Formula & Space group & Method & ΔEf [eV per atom] \\
\hline
vanadium oxytrifluoride & P2_1/c & r²SCAN+rVV10 & -2.86 \\